According to r2SCAN molecular dynamics, the recoil ejection of WF from the surface of clean W(110) + 3.5 F/nm² (WF kicked as a unit along the outward surface normal, shared ligands included, bound by 10 W-W and 1 F-W bonds, W 1.57 Å below the topmost atom, 0.85 nm² supercell, T = 0 K, one 11.69 eV recoil trajectory) has a rise in potential energy 177.03 fs into the simulation of 10.04 eV and a rise in potential energy 239.14 fs into the simulation of 10.19 eV. According to RPBE on r2SCAN geometries, Be diffusing by the vacancy mechanism in TiB₂ (space group P6/mmm, No. 191) (on the Ti sublattice, in a pair with one Ti vacancy) (remark: not checked against measurements; may not be converged with the cell's size) has a solute–vacancy binding enthalpy at 0 K (positive when the pair is bound) of 0.00 eV. According to r2SCAN+rVV10, the band of the bend of NH bonded to two Si (mixed with the antisymmetric Si-N stretch of NH bonded to two Si; 9 modes per cell) on β-Si3N4(0001) with 6.0 Si-H and 6.0 NH per nm² (1.5 nm² supercell) has a contribution of the assigned motion to the band of 78 %. At the rev-vdW-DF2 level, CF₃C(O)CC(CF₃)O on θ-CuAl₂(101), Al/Cu termination shows a Bader charge on the adsorbate (net) of -3.29 e, an adsorbate-induced work function change, one adsorbate per 1.88 nm² of 0.38 eV and a highest harmonic wavenumber of the adsorbate of 1514 cm^-1. At the PBEsol on HSE06 geometries level, a complex of a Cd dopant on a Ga site and an Al dopant on a Ga site in wurtzite GaN (charge 0, spin 1/2, about Cs symmetry, nucleus: Cd with 4 N at 2.14 to 2.26 Å, part of the defect, 2.26 Å from the atom with the most spin) (remark: the isotropic part lacks core polarization) shows a Fermi contact coupling constant of ¹¹¹Cd of 128 MHz and an axial part (A∥ − a_iso)/2 of the cadmium-111 hyperfine interaction of -27.7 MHz. At the rev-vdW-DF2 level, an ordered monolayer of the carboxylic acid C19H38O2 (R-COOH → RCOO* + ½ H2, R = octadecyl) on bare Ru(0001) (4.54 molecules per nm², 2 per cell) (remark: this kind of calculation missed its lab check) shows a SAM thickness (uncoated surface's top atom to molecules' top atom, H atoms excluded) of 20.9 Å. According to r2SCAN molecular dynamics, one impact of a neutral 75 eV Ar atom on adsorbate-free Mo(110) (θ_i = 0° from the normal, aim point 0.1 Å off the topmost Mo, impact parameter b = 0.10 Å (top Mo) and 1.47 Å (Mo, 2.1 Å deep), T_slab = 0 K, depth = 0 at the topmost host atom, positive downward) (remark: one trajectory, not a mean) has a kinetic energy of the target slab 22.6 fs into the simulation of 53.15 eV, a kinetic energy of the target slab 30.3 fs into the simulation of 45.77 eV, a kinetic energy of the target slab 37.5 fs into the simulation of 40.12 eV, a kinetic energy of the target slab 44.8 fs into the simulation of 42.95 eV, a kinetic energy of the target slab 52.1 fs into the simulation of 36.51 eV and a kinetic energy of the target slab 95.5 fs into the simulation of 22.44 eV. According to TASK, C on Ga's site with added H near the interface of SiO2 on the polar faces of GaN (3.7 Å deep in GaN, interface 1, Ga-face (0001) GaN/SiO₂) (remark: one site in one model; shallow levels aren't counted; the passivant doesn't stay bonded at the defect) has an equilibrium charge state with E_F = E_VBM of GaN of 2 e and a stable charge state at the CBM of GaN of 0.00 e. According to DFT (r2SCAN), Cu solute in NbAl₃ (space group I4/mmm, No. 139) (element-rich limits at μ_i = μ_i(pure element) or where a vacancy formation energy reaches zero, other compounds neglected) (remark: this method missed its lab check) has an equilibrium activation energy for diffusion by the Al vacancy mechanism, relative to its most stable site (Nb-rich limit) of 3.50 eV and an activation energy for Al-vacancy-mediated diffusion at equilibrium under Al-rich conditions, referenced to the most stable site of 4.23 eV. According to r2SCAN+rVV10, the reaction SiCl3* → SiCl2* + Cl* (further dissociation; following Si2Cl6 → SiCl3* + SiCl3*; the grafted Si is bonded to one Ge of the surface; SiCl3 = trichlorosilyl) on bare Ge(100) surface with buckled (asymmetric) dimers ordered p(2×2) (surface cell area 1.28 nm²) (remark: not checked against measurements) has a reaction energy of 0.16 eV and a ΔE_r (product at best site found) of -0.10 eV. According to DD-r2SCAN, a vacant Y site in cubic Y₂O₃ (6-fold O-coordinated Y site, mean distance 2.28 Å, total magnetic moment 0 μB for q = -1 and 1 μB for q = -2, metastable configuration for q = -1) (remark: one charge is never the lowest (negative U); a lower electronic state was found; one charge would lose its carrier to a band; such values missed their lab check) has a classical (Franck-Condon) emission energy for radiative electron capture at charge -1 of 5.73 eV. According to hybrid DFT (HSE06), a Si dopant on an Al site in theta-Al₂O₃ (space group C2/m, No. 12) (Al site, CN = 4 (O), d_avg = 1.77 Å, M = 0 μB (q = +1), 1 μB (q = 0)) (remark: one charge is never the lowest (negative U); such barriers missed their lab check, and real ones can be far lower) has an E_b,p (classical, CC diagram, q = 0 before capture) of 1.66 eV.